Simulation summary

Boltzmann equation in PET-MAD, on a structure that the potential relaxed and DFT didn't run on LaSiTe3 (space group R-3), temperature: 300 finished: average lattice thermal conductivity at 300 K from the Boltzmann transport equation with a machine-learned potential = 1.33 W/m·K, largest principal value of the lattice thermal conductivity tensor at 300 K (machine learning interatomic potential, phonon BTE) = 1.80 W/m·K, smallest principal value of the MLIP-based BTE lattice thermal conductivity tensor at 300 K = 0.39 W/m·K, max-to-min anisotropy ratio of the phonon thermal conductivity at 300 K from BTE calculations with a machine-learned force field = 4.65, mean lattice contribution to the thermal conductivity at 300 K with all elements monoisotopic (Boltzmann equation, machine-learnt potential) = 1.35 W/m·K, average phonon broadening relative to mode frequency at 300 K from the BTE with a machine-learning force field = 1.63 %